First-principles data

CdSb2 [I4122]; HSE06; computed min. direct gap 0.75 eV
InLuS₂ [#166]; HSE06; computed min. direct gap 2.55 eV
GeLa₃LiS₇ [#173]; HSE06; computed min. direct gap 3.02 eV; computed E_g^SOC 2.80 eV [experiment: band gap = 3.02 eV (hexagonal)]
Hg2Ta2O7 [Fd-3m]; HSE06; computed min. direct gap 2.68 eV; mass density 10.12 g/cm³; ΔE vs. competing phases -16 meV/atom
BiScCrO7 [P-3]; HSE06; computed min. direct gap 2.12 eV; computed E_g^SOC 2.11 eV
Ba₃F₄₈GeP₈ [#5]; HSE06+D3; computed min. direct gap 7.63 eV; mass density 3.08 g/cm³; ΔE vs. competing phases 29 meV/atom
Ba₂MgO₃ [#15]; HSE06; computed min. direct gap 5.08 eV
BeO₄Tm₂ [#62]; HSE06 (remark: 4f levels left out); computed min. direct gap 5.81 eV; computed E_g^SOC 5.80 eV